HSE06 predicts that L12 Fe<sub>3</sub>Ga (under uniaxial strain of +2% in the [110] direction, other dimensions fixed) has a density of states within about 0.2 eV of the Fermi level of 0.402 states/eV per atom, a spin polarisation near the Fermi level of -36.13 % and a largest spin moment on one atom of 2.921 μB. Measurements on unstrained Fe3Ga (Fm-3m) find an ordered moment of 1.5 μB (for Fe, 298 K, site A).
PBEsol predicts that Sc2Fe2CoAl (space group C2/m) has a density of states within about 0.2 eV of the Fermi level of 0.784 states/eV per atom, a spin polarisation near the Fermi level of -10.39 % and a largest spin moment on one atom of 1.618 μB.
PBEsol gives tetragonal Cu<sub>3</sub>SbSe<sub>4</sub> (space group #121) a density of states within about 0.2 eV of the Fermi level of 0.321 states/eV per atom.
HSE06 gives monoclinic Fe<sub>3</sub>Co<sub>2</sub>Ni (space group #12) (at a pressure of 9 GPa) a net moment of 2.18 μB per atom.
PBEsol+DMFT gives hexagonal ScTiCu (space group #189) a largest lasting moment of a d shell in the paramagnet of 0.477 μB, a largest instantaneous moment of a d shell of 1.748 μB and a mass enhancement of the quasiparticles of 1.269.
HSE06 gives tetragonal Na<sub>2</sub>SiMoN<sub>4</sub> (space group #82) (under biaxial strain of +4.5% in the (001) plane) a volume of 14.1 Å³ per atom.
HSE12s gives trigonal SrMgAg<sub>2</sub>In<sub>2</sub> (space group #164) (under biaxial strain of -0.5% in the (0001) plane) a theoretical band gap of 0.00 eV.
vdW-DF2 gives triclinic Cd<sub>2</sub>Sn<sub>2</sub>HgTe<sub>5</sub> (space group #2) (P-1 chemical order, 56% hetero-pairs) (remark: doubtful: it includes the strain energy of another functional's geometry) an energy of formation of -0.06 eV per atom.
HSE06 gives La2FeIr4Pb3 (space group P-4m2) an energy of formation of -0.29 eV per atom.
HSE06 predicts that triclinic ordered Mg<sub>0.8</sub>Zn<sub>0.2</sub>S<sub>0.2</sub>Se<sub>0.8</sub> (space group #1) (-3% [001] uniaxial strain) has a longest distance from S to its first shell of neighbours of 2.461 Å and a mean transverse strain of 1.009 %.
PBEsol gives tetragonal TaMnIr<sub>2</sub> (space group #123) (moments aligned in the same direction) a volume of 14.1 Å³ per atom.
HSE06 predicts that trigonal Dy<sub>2</sub>O<sub>2</sub>Se (space group #164) has a density of states within about 0.2 eV of the Fermi level of 1.142 states/eV per atom, a spin polarisation near the Fermi level of -100 % and a largest spin moment on one atom of 4.898 μB. Measurements on Dy2O2Se (P-3m1) find an ordered moment of 9 μB (for Dy, 1.5 K).